formula, space group, system, method, remark, result
As2Se3, C2/m, interstitial Ta atom, HSE06 hybrid DFT, the guest may have taken a host atom's site, "distance from the Ta atom to its nearest neighbour, Se (charge +5) 2.50 Å"
ordered Mg0.125Zn0.875Se, F-43m, "interstitial Ta atom, ordered phase of the alloy", HSE06 hybrid DFT, -, "distance from the Ta atom to its nearest neighbour, Se (charge +3) 2.66 Å; distance from the Ta atom to its nearest neighbour, Se (charge +2) 2.76 Å; distance from the Ta atom to its nearest neighbour, Zn (charge +1) 2.52 Å"